With r2SCAN-D4//ωB97X-D3(BJ), we obtain for the electron-induced heterolytic cleavage OF2 → OF⁺ + F⁻ in the gas phase (remark: not checked against measurements) a thermodynamic threshold energy at 0 K of 10.93 eV.

Calculations on H atom elimination upon electron attachment to isolated NHCl2 yielding NCl2⁻ as fragments held weakly together with B2GP-PLYP-D3(BJ)//ωB97X-D3(BJ) (remark: not checked against measurements) yield a thermodynamic threshold energy at 0 K of 1.14 eV.

With CCSD(T)//ωB97X-D3(BJ), we obtain for the gas-phase dissociative ionization e⁻ + GeMe3(SiH3) → GeMe2(SiH3)⁺ + CH3 + 2 e⁻ (remark: not checked against measurements) a thermodynamic threshold energy at 0 K of 9.87 eV.

Calculations on the gas-phase dissociative electron attachment e⁻ + AlH2(NEtMe2) → AlH(NEtMe2)⁻ (as loosely held pieces) + H with PBE0-D3(BJ)//ωB97X-D3(BJ) (remark: not checked against measurements) yield a thermodynamic threshold energy at 0 K of 2.75 eV.

With PBE0-D3(BJ)//ωB97X-D3(BJ), we obtain for the gas-phase dissociative ionization e⁻ + SiHMe → SiH + CH3⁺ + 2 e⁻ (remark: not checked against measurements) a thermodynamic threshold energy at 0 K of 13.04 eV.

Calculations on the gas-phase dissociative electron attachment e⁻ + SiF3 → SiF2 + F⁻ with PBE0-D3(BJ)//ωB97X-D3(BJ) (remark: not checked against measurements) yield a thermodynamic threshold energy at 0 K of 1.29 eV.

With r2SCAN-D4//ωB97X-D3(BJ), we obtain for the gas-phase dissociative ionization e⁻ + MgH(NMe2) → MgH + NMe2⁺ + 2 e⁻ (remark: not checked against measurements; a ground state's spin is unsure; the ion is taken intact, though it has a lower isomer) a thermodynamic threshold energy at 0 K of 11.23 eV.

With B2GP-PLYP-D3(BJ)//ωB97X-D3(BJ), we obtain for the gas-phase dissociative electron attachment e⁻ + SiBr(OMe)2 → SiBr(OMe) + OCH3⁻ (remark: not checked against measurements) a thermodynamic threshold energy at 0 K of 1.42 eV.

With CCSD(T)//ωB97X-D3(BJ), we obtain for the gas-phase dissociative ionization e⁻ + CF3CH=CHF → CF3⁺ + CHF=CH + 2 e⁻ (parent molecule: (E)-1,3,3,3-tetrafluoropropene) a thermodynamic threshold energy at 0 K of 13.82 eV.

Calculations on the gas-phase dissociative ionization e⁻ + SiOFBr → SiFBr⁺ + O + 2 e⁻ with PBE0-D3(BJ)//ωB97X-D3(BJ) (remark: not checked against measurements) yield a thermodynamic threshold energy at 0 K of 14.99 eV.

With ωB97M-V//ωB97X-D3(BJ), we obtain for the reaction NiCl2(PH3)(g) + e⁻ → NiCl(PH3)(g) + Cl⁻(g) (remark: not checked against measurements) a thermodynamic threshold energy at 0 K of -0.74 eV.

Calculations on the gas-phase dissociative ionization e⁻ + ZrCp(OH) → Zr(OH)⁺ + Cp + 2 e⁻ with PBE0-D3(BJ)//ωB97X-D3(BJ) (remark: not checked against measurements) yield a thermodynamic threshold energy at 0 K of 10.73 eV.

Calculations on the gas-phase DEA process e⁻ + In(CF3) → In + CF3⁻ with B2GP-PLYP-D3(BJ)//ωB97X-D3(BJ) (remark: not checked against measurements) yield a thermodynamic threshold energy at 0 K of 0.77 eV.

Calculations on gas-phase GaCl⁺ production via e⁻ + GaCl(NH2) → GaCl⁺ + NH2 + 2e⁻ with ωB97M-V//ωB97X-D3(BJ) (remark: not checked against measurements) yield a thermodynamic threshold energy at 0 K of 11.22 eV.

Calculations on the gas-phase ion-pair formation e⁻ + Mo(SiMe3)F5 → MoF5⁻ + SiMe3⁺ + e⁻ with ωB97M-V//ωB97X-D3(BJ) (remark: not checked against measurements; the neutral has a lower form) yield a thermodynamic threshold energy at 0 K of 4.28 eV.

With B2GP-PLYP-D3(BJ)//ωB97X-D3(BJ), we obtain for the gas-phase ion-pair formation e⁻ + FeBr(CO) → FeBr⁻ + CO⁺ + e⁻ (remark: not checked against measurements) a thermodynamic threshold energy at 0 K of 14.34 eV.

With CCSD(T)//ωB97X-D3(BJ), we obtain for the gas-phase ion-pair formation e⁻ + As(NH2)3 → As(NH2)2⁺ + NH2⁻ + e⁻ (remark: not checked against measurements) a thermodynamic threshold energy at 0 K of 8.66 eV.

With B2GP-PLYP-D3(BJ)//ωB97X-D3(BJ), we obtain for the gas-phase ion-pair formation e⁻ + BOI → BO⁻ + I⁺ + e⁻ (remark: not checked against measurements) a thermodynamic threshold energy at 0 K of 11.41 eV.

Calculations on the gas-phase dissociative electron attachment e⁻ + InCl2(SMe) → InCl2⁻ + SMe with ωB97M-V//ωB97X-D3(BJ) (remark: not checked against measurements) yield a thermodynamic threshold energy at 0 K of -0.51 eV.

Calculations on the gas-phase dissociative ionization e⁻ + GaH3(OMe2) → GaH2(OMe2) + H⁺ + 2 e⁻ with CCSD(T)//ωB97X-D3(BJ) (remark: not checked against measurements) yield a thermodynamic threshold energy at 0 K of 17.16 eV.

Calculations on the gas-phase dissociative electron attachment e⁻ + AlH2(iPr) → AlH2⁻ + iPr with ωB97M-V//ωB97X-D3(BJ) (remark: not checked against measurements) yield a thermodynamic threshold energy at 0 K of 1.97 eV.

Calculations on the gas-phase dissociative ionization e⁻ + Hf(OMe)3 → Hf(OMe)2⁺ + OCH3 + 2 e⁻ with PBE0-D3(BJ)//ωB97X-D3(BJ) (remark: not checked against measurements) yield a thermodynamic threshold energy at 0 K of 10.85 eV.

With B2GP-PLYP-D3(BJ)//ωB97X-D3(BJ), we obtain for the gas-phase dissociative electron attachment e⁻ + SnMe2(OMe) → SnMe2⁻ + OCH3 (remark: not checked against measurements) a thermodynamic threshold energy at 0 K of 1.53 eV.

Calculations on the gas-phase ion-pair formation e⁻ + SnH3Me → SnH2Me⁺ + H⁻ + e⁻ with B2GP-PLYP-D3(BJ)//ωB97X-D3(BJ) (remark: not checked against measurements) yield a thermodynamic threshold energy at 0 K of 9.71 eV.